Simulation summary

CaSeO4 (I41/a), neutral Ca vacancy, 24-atom cell by DFT-LDA => total spin moment m<sub>s</sub> of the cell 2 Bohr magnetons, maximum atom-resolved spin moment 0.266 Bohr magnetons
tetragonal Ni1 Sn1 Ti1 (I-4m2, #119), iridium dopant on a nickel site (Ir<sub>Ni</sub>), under +0.75% of biaxial strain in the (001) plane, 1 in 8 by MACE-MPA-0+D3(BJ) (machine-learned potential) => substitutional energy -0.14 eV
tetragonal Al4 Ba1 (I4/mmm, #139), (100)-oriented surface, 6.8 Å film by GGA-PBEsol => γ<sub>surf</sub> 0.94 J/m2
sinoite (Si<sub>2</sub>N<sub>2</sub>O), phosphorus dopant on an oxygen site (P<sub>O</sub>), 16.7% P by GGA-PBEsol => a-axis lattice constant 9.154 Å, lattice parameter b 5.502 Å, cell parameter along the c axis 4.861 Å, mean dopant–neighbour distance over the 2 closest atoms 2.190 Å, relative change in volume per atom 1.992 %
monoclinic Ca1 Cd1 O6 Si2 (C2/c, #15), neutral missing oxygen atom (v<sub>O</sub>) (site 1 of 3), 40-atom cell, from the pure elements by r²SCAN+rVV10 (remark: doubtful: it includes the strain energy of another functional's geometry) => formation energy E<sub>f</sub> 6.47 eV
InGaSb2 (Cm), (010) surface, 11.4 Å film by GGA-PBEsol => γ<sub>surf</sub> 0.39 J/m2
CdI2-type H<sub>2</sub>ZnO<sub>2</sub>, 2D slab, 1 layer by PET-MAD-S 1.6+D3(BJ) (machine-learned potential) => cleaving energy 0.61 J/m2
monoclinic Bi1 Sb1 Te3 (P2<sub>1</sub>/m, #11) by PBE+D3(BJ) => E<sub>f</sub> -0.17 eV atom⁻¹
Ge5Si (P3m1), neutral Ge-on-Si antisite, 24-atom cell, Si-rich by PET-OMAD-S (machine-learned potential) => formation energy E<sub>f</sub> -0.05 eV
trigonal ordered Sn<sub>0.5</sub>Ge<sub>0.25</sub>Si<sub>0.25</sub> (P3m1, #156), neutral missing tin atom (v<sub>Sn</sub>) (next to 1 Ge and 3 Si), 32-atom cell by GGA-PBEsol => average nearest-neighbor outward relaxation at the defect site -0.735 Å, maximum host-atom displacement 2.340 Å
tetragonal Ge1 Hf1 O8 Si1 Ti1 (I-4m2, #119) by HSEsol => computed bandgap 4.27 eV
KSn2AsBr2 (P-6m2) by r²SCAN => mean atomic volume 31.2 Å3/atom
CdCl2 (P-4m2), In substituting for Cd, 1 in 8 by DFT-LDA => total spin moment m<sub>s</sub> of the cell 0.926 Bohr magnetons, maximum atom-resolved spin moment 0.471 Bohr magnetons
orthorhombic Hf1 O4 Sn1 (Pnc2, #30), (010)-oriented surface, 7.3 Å film by r²SCAN => mean NN distance 1.993 Å, film thickness (nucleus to nucleus) 7.027 Å, minimum interatomic distance 1.922 Å
orthorhombic Ge1 O4 Ti1 (Pnc2, #30) by GGA-PBEsol => mean atomic volume 9.7 Å3/atom
orthorhombic Nb1 Si4 Ti3 (Pmmm, #47) by GGA-PBEsol => DOS within ~0.4 eV of E<sub>F</sub> 0.614 states/eV per atom